Simulation summary

TaO2(NO3) (space group No. 2)
functional: r2SCAN+rVV10
formation energy: -1.64 eV per atom

Rb7Mn2I11 (space group No. 5)
functional: r2SCAN+U+rVV10
formation energy: -1.42 eV per atom

Zr6MnBi2 (space group No. 189)
functional: r2SCAN meta-GGA
formation energy: -0.34 eV per atom

NiPd2F6 (space group No. 136)
functional: r2SCAN+U
formation energy: -1.70 eV per atom

Sc2Ag (space group No. 139)
functional: r2SCAN meta-GGA
formation energy: -0.16 eV per atom

Ag2PaSbO6 (space group No. 146)
functional: r2SCAN meta-GGA
formation energy: -1.82 eV per atom

Co2Au2Se5 (space group No. 12)
functional: r2SCAN+rVV10
formation energy: -0.23 eV per atom

BaZnW2Te6 (space group Cmcm)
functional: r2SCAN meta-GGA
formation energy: -0.34 eV per atom

NiCoMnMo4B7N7SeS7Br3Cl3 (space group No. 147)
functional: r2SCAN+rVV10
formation energy: -1.14 eV per atom

ordered In0.75Al0.25Bi (space group No. 111)
functional: r2SCAN+rVV10
formation energy: 0.02 eV per atom

Na4Nd3Bi3O10 (space group No. 2), NSP calculation
functional: r2SCAN+rVV10
formation energy: -2.21 eV per atom

Hf2P3 (space group P63/mmc), no spin
functional: r2SCAN+rVV10
formation energy: -1.01 eV per atom

CuSi3 (space group No. 51)
functional: r2SCAN meta-GGA
formation energy: 0.01 eV per atom

germanium selenide (space group No. 166), NSP calculation
functional: r2SCAN+rVV10
formation energy: -0.24 eV per atom
experimental value: GeSe (Pnma): formation enthalpy -50.3 kJ/mol (298.15 K, fluorine combustion calorimetry)

Ta2CuB2 (space group No. 166)
functional: r2SCAN meta-GGA
formation energy: -0.39 eV per atom

YSc(BO3)2 (space group No. 5)
functional: r2SCAN meta-GGA
formation energy: -3.23 eV per atom